DFT results

Compound & Space group & System & Theory & Remark & Result & expt. \\
\hline
BaRuPtO6 & P312 & (11-20) surface, 7.9 Å film & r2SCAN & - & electron affinity 5.27 eV & - \\
MgZrPdCu & F-43m & (110) surface, 11.3 Å film & HSE06 & - & work function 3.66 eV & - \\
Nb2Co3Sn & P63/mmc & (10-10) surface, 8.6 Å film & PBEsol & - & surface energy 2.77 J/m² & - \\
YCuO3 & Pnma & (100) surface, 12.4 Å film & PBEsol & - & ionization energy 5.88 eV & - \\
MnP-type PdSi & Pnma & - & HSE06 & doubtful: it includes the strain energy of another functional's geometry & formation energy -0.65 eV per atom & formation enthalpy -57.8 kJ/mol \\
Al$_3$AgMn$_2$ & No. 123 & neutral $\mathrm{v_{Al}}$ (next to 4 Al and 8 Mn), cell size N$_{atoms}$ = 24 & r2SCAN & - & mean outward shift of the defect site's first shell of neighbours -0.026 Å; largest shift of a host atom 0.045 Å & - \\
akimotoite (MgSiO3) & R-3 & Ir substituting for Mg, 1 in 14 & r2SCAN & - & substitution energy 8.71 eV & - \\
In$_2$Pd$_8$La (0 1 0) & No. 2 & film thickness 18.5 Å & r2SCAN & - & work function 4.53 eV & - \\
SnAl$_5$Sr$_5$ & No. 187 & $\mathrm{Pb_{Al}}$ (3-fold site), 1/20 substitution & PBEsol & - & density of states within about 0.4 eV of the Fermi level 0.386 states/eV per atom & - \\
MoTa$_2$Ti & No. 71 & $\mathrm{Sn_{Ta}}$, 1/18 substitution & r2SCAN+rVV10 & doubtful: the average over energy may be far from the value at the Fermi level itself, and can even change the other way & density of states within about 0.4 eV of the Fermi level 1.017 states/eV per atom & - \\
Zr3ON & R3c & - & r2SCAN & - & density of states within about 0.4 eV of the Fermi level 0.412 states/eV per atom; energy of mixing from Zr3O2 and Zr3N2 in the R-3c structure -11.47 meV/atom & - \\
VAgLi$_2$S$_3$Se & No. 8 & - & LDA & - & energy of mixing from Ag3VS3Se and Li3VS3Se in the R3m structure -13.07 meV/atom & - \\
ordered Ge$_{3.5}$Si$_{1.5}$C$_3$ & No. 8 & - & LDA & - & density of states within about 0.4 eV of the Fermi level 0.083 states/eV per atom & - \\
RbVOI4 & C2/m & - & LDA & - & magnetic moment 0.08 μB per atom & - \\
Al$_3$Pt$_{12}$Ta & No. 123 & neutral $\mathrm{Ta_{Al}}$ (site 1 of 2), cell size N$_{atoms}$ = 32 & PBEsol & - & density of states within about 0.4 eV of the Fermi level 0.366 states/eV per atom & - \\
PdNb$_3$Ti$_4$ & No. 47 & neutral $\mathrm{v_{Pd}}$, 32-site supercell, all Δμ = 0 relative to the elemental phases & PET-MAD-S 1.6 (machine-learned potential) & - & formation energy 2.99 eV & - \\
Au$_3$SnTa$_{12}$ & No. 202 & - & r2SCAN & - & density 16.69 g/cm³; mean distance to the nearest neighbour 2.682 Å; lattice constant a 10.47 Å; mean distance from Sn to its 12 nearest neighbours 2.867 Å; mean distance from Au to its 12 nearest neighbours 2.945 Å & - \\
Mo$_2$W$_3$V$_3$ (1 0 0) & No. 71 & film thickness 7.7 Å & r2SCAN+rVV10+SOC & - & work function 4.13 eV & - \\
Ag$_3$HfS$_4$ & No. 215 & neutral $\mathrm{Ag_{Hf}}$, cell size N$_{atoms}$ = 32 & AM05 & - & density of states within about 0.4 eV of the Fermi level 0.691 states/eV per atom & - \\
ordered Ga$_{0.625}$Al$_{0.375}$P & No. 25 & neutral $\mathrm{v_{P}}$ (site 2 of 5), cell size N$_{atoms}$ = 32 & r2SCAN & doubtful: the moment doesn't fit the electron count, so bands are partly filled on this k-mesh & net spin moment of the cell 0.889 μB; largest spin moment on one atom 0.105 μB & - \\
Ca5Ag4Zn & P4/mmm & - & HSE06 & - & theoretical band gap 0.00 eV & - \\
Pt2AgS3 & P-3m1 & - & SOGGA & - & elastic constant C44 19.84 GPa; highest zone-centre vibration of the computed cell 362.3 cm⁻¹; Poisson's ratio (Hill average) 0.351; longitudinal speed of sound in a polycrystal 3.512 km/s; transverse speed of sound in a polycrystal 1.682 km/s; elastic Debye temperature 216.4 K & - \\
ordered Zr$_{0.5}$Ti$_{0.5}$Pd$_7$ & No. 123 & - & PBEsol & - & density of states within about 0.4 eV of the Fermi level 0.973 states/eV per atom & - \\
PdMnO$_4$ & No. 12 & 2D sheet, layer number N = 1 & HSE06 & not the ground state & hole mass (harmonic mean over directions) 4.412 m_e; largest spin moment on one atom 2.838 μB & - \\
Ga$_3$Sc$_9$O$_2$ & No. 164 & $\mathrm{Pb_{Ga}}$ (site 2 of 2), 1/6 substitution & N12 & doubtful: it includes the strain energy of another functional's geometry & substitution energy 0.72 eV & - \\
ordered Al$_{0.5}$In$_{0.5}$Sb & No. 38 & - & LDA & doubtful: the cells may differ in a second way, such as a distortion that only some of them made, so their differences needn't come from the stated change & density of states within about 0.4 eV of the Fermi level 0.396 states/eV per atom & - \\
CuSrGe & No. 194 & neutral $\mathrm{Sr_{i}}$, 24-site supercell, all Δμ = 0 relative to the elemental phases & r2SCAN & doubtful & formation energy 2.95 eV & - \\
Au$_2$Ti (1 0 1) & No. 139 & film thickness 15.8 Å & PBEsol & - & work function 5.07 eV & - \\
InPd & No. 221 & $\mathrm{Pt_{Pd}}$, 1/16 substitution & PET-OMat-S (machine-learned potential) & - & substitution energy 0.13 eV & - \\
PtRh$_2$ & No. 139 & neutral $\mathrm{Pt_{Rh}}$, 27-atom supercell, Pt-rich conditions & HSE06 & doubtful: it includes the strain energy of another functional's geometry & formation energy -0.03 eV & - \\
SnIrCa (1 0 0) & No. 129 & film thickness 8.8 Å & LDA & - & theoretical band gap 0.00 eV & - \\
RbKCl2F12 & R-3 & - & PBEsol & - & energy of mixing from KClF6 and RbClF6 in the R-3 structure 0.515 meV/atom & - \\